hexagonal Au3 Cu2 Zn3 (P-62m, no. 189), (10-10) face, 6.0 Å film by DFT-LDA => work function 4.60 eV